crystal & system & functional & remark & result \\
\hline
amorphous InGaZnO4 with 6.9 OH groups/nm² & Cl atom (bonded to Ta, and to In of the surface) of intact adsorbed TaCl5, adsorption density 0.86 nm⁻² & r2SCAN ΔSCF on r2SCAN+rVV10 geometries & its lab check passed, but had no case like this; one small patch, and a learned potential made the glass; the surface is metastable, as it has a lower form; at best metastable, as a reacted form is lower; a bond of the surface opens & core-level Cl 2p3/2 binding energy (from the vacuum level of the adsorbate-free surface, calibrated to one measured line) 203.70 eV \\
α-cristobalite SiO2(101) with 4.9 single silanols per nm² & surface O atom (bonded to H and Si, and to Ir of the adsorbate; level with the adsorbate-free surface's top heavy atom) beside the adsorbed product of the step O-H* + Ir(EtCp)(cod) → O-Ir(cod)* + EtCpH (cod = 1,5-cyclooctadiene), coverage 0.61 per nm² & r2SCAN+rVV10 & the product may have lower forms & bond length O-H 0.96 Å; bond length O-Si 1.67 Å; bond length O-Ir (to the adsorbate) 2.24 Å \\